[r2SCAN+D4] In3GaSe3S [P3m1], neutral gallium-on-sulfur antisite defect (Ga_S), 32-atom cell (remark: doubtful: the moment doesn't fit the electron count, so bands are partly filled on this k-mesh): net spin magnetic moment per cell = 0.564 μB, highest spin magnetic moment among all atomic sites = 0.086 μB